First-principles data

ferroelectric orthorhombic hafnia, H-Y pair (H$_\text{i}$–Y$_\text{Hf}$), charge 0, C1 symmetry, local vibrational mode: the 2nd highest of 2, a bend or wag of H across its bond to O
functional: PBEsol at r²SCAN's lattice
harmonic wavenumber: 930 cm-1

Q³ α-cristobalite SiO$_{2}$(101) surface (4.9 SiOH nm⁻²), loss peak (mostly the O-H stretch of hydrogen-bonded OH bonded to Si; the lower in wavenumber of 2 such) in the infrared difference spectrum (after less before, reacting groups only, field normal to the surface, 20 cm-1 line width) of the step In-O-H* + HfCl4 → In-O-HfCl3* + HCl (earlier: InMe3 binds at O-H and loses Me as CH4, then H2O replaces the grafted group's Me with OH, releasing CH4 (twice)), cell covering 1.6 square nanometres
functional: r²SCAN+rVV10
remark: such values missed their lab check in r2SCAN+rVV10; the product may have lower forms
harmonic wavenumber: 3330 cm-1

amorphous InGaZnO$_{4}$ surface model (OH coverage = 6.9 nm⁻²), band of the antisymmetric Si-C stretch of CH3 bonded to Si (mixed with the rock of CH3 bonded to Si; 2 modes per cell) at the reacting site after the step O-H* + SiMe3(NMe2) → O-SiMe3* + HNMe2, cell covering 1.2 square nanometres
functional: r²SCAN+rVV10
remark: such values missed their lab check in r2SCAN+rVV10; one small patch, and a learned potential made the glass; the product may have lower forms
harmonic wavenumber (intensity-weighted mean): 680 cm-1
harmonic wavenumber with D in place of H: 549 cm-1

Ru(0001), with a quarter layer of O in hcp hollows (2×2), band of the rock of CH3 bonded to Pt (mixed with the bend of CH bonded to two C and Pt; 5 modes per cell) at the reacting site after the step Pt(MeCp)Me3 → Pt(MeCp)Me2* + Me*, 1.0 nm² cell
functional: PBEsol
remark: such values missed their lab check in r2SCAN+rVV10; the product may have lower forms
harmonic wavenumber (intensity-weighted mean): 806 cm-1

β-Si$_{3}$N$_{4}$(10-10) surface terminated with 4.5 NH$_{2}$ and 4.5 NH per nm², band of the antisymmetric deformation of CH3 bonded to N (12 modes per cell) at the reacting site after the step N-H* + Hf(NMe2)4 → N-Hf(NMe2)3* + HNMe2, cell covering 1.3 square nanometres
functional: PBEsol
remark: such values missed their lab check in r2SCAN+rVV10; the product may have lower forms
harmonic wavenumber (intensity-weighted mean): 1411 cm-1